Simulation summary

At the PBEsol+DMFT level, monoclinic Zr10FeSb5 (C2) shows a largest persistent d-electron local moment in the paramagnet of 0.991 Bohr magnetons and a max. d-shell μ_inst of 2.041 Bohr magnetons.
At the HISS level, the tetragonal Cu2CdSiS4(100) surface (I-42m) (13.5 Å slab) (remark: doubtful: it includes the strain energy of another functional's geometry) shows a surface energy γ of 0.91 J/m^2.
According to MACE-MPA-0+D3(BJ) (machine-learned potential), selenium on the sulfur site (SeS) in tetragonal ordered Cs1.5K0.5S (P-4m2) (sublattice concentration 1/8) has a substitution energy E_sub of 0.02 eV.
At the DFT-LDA level, the (11-20) surface of BaAgP (P63/mmc) (11.1 Å film) (remark: doubtful: it includes the strain energy of another functional's geometry) shows a surface energy γ of 0.93 J/m^2.
According to DFT (PBEsol), LiLuSeS (P1) has an E_f of -1.77 eV per atom.
According to LDA+U, a neutral interstitial lithium atom (Li_i) in tetragonal ordered Sr0.5Ca0.5CuF4 (I-4) (24 atoms/cell) has a net spin magnetisation per cell of 3 Bohr magnetons and a largest on-site spin moment of 0.654 Bohr magnetons.
According to SOGGA, the tetragonal Pt2CuZn(100) surface (I4/mmm) (5.9 Å slab) has a density of states N(E) averaged over approximately E_F ± 0.2 eV of 0.524 states/eV per atom.
According to DFT (PBEsol), the tetragonal Co4Cu(101) surface (I4/m) (8.9 Å slab) has a total magnetic moment per atom of 1.35 Bohr magnetons per atom.
According to DFT (PBEsol), orthorhombic Na2CdBrCl3 (Amm2) has a m_e* of 0.40 m_0.
At the r2SCAN meta-GGA level, monoclinic Pd7Al3 (C2/m) shows a unit-cell parameter a of 13.59 angstrom, a cell length b of 4.054 angstrom, a lattice parameter c of 5.415 angstrom, a D_calc of 9.507 g/cm³, a mean nearest-neighbor separation of 2.536 angstrom and a cell angle beta (conventional cell) of 104.8 °.
At the DFT (PBEsol) level, ZrCoHg (P-62m) (remark: doubtful) shows a total magnetic moment per atom of 0.02 Bohr magnetons per atom.
According to r²SCAN+rVV10, iron on the vanadium site (Fe_V) in D022 VAl3 (sublattice concentration 1/9) has a density of states N(E) averaged over approximately E_F ± 0.4 eV of 0.211 states/eV per atom, a DOS spin polarization near E_F of 11.96 %, a net spin magnetisation per cell of 2.216 Bohr magnetons and a largest on-site spin moment of 2.316 Bohr magnetons.
According to MS2, orthorhombic ordered Cd0.25Mg0.5Hg0.25S0.75Se0.25 (Amm2) has a mean atomic volume of 24.9 Å³ per atom.
At the SevenNet-l3i5 (machine-learned potential) level, a neutral selenium vacancy (VSe) (site 1 of 3) in monoclinic La6CuSe5 (C2/m) (relative to the pure elements, supercell of 36 atoms) shows a formation enthalpy of 4.56 eV.
According to BEEF-vdW, the monoclinic Au3Cu2(001) surface (C2/m) (13.4 Å slab) has a density of states N(E) averaged over approximately E_F ± 0.2 eV of 0.302 states/eV per atom.
According to DFT (PBEsol), Bi substituting for Se in Zn3S2Se (P-4m2) (1 in 8) (remark: doubtful) has a theoretical widest gap in the density of states around E_F of 0.426 eV.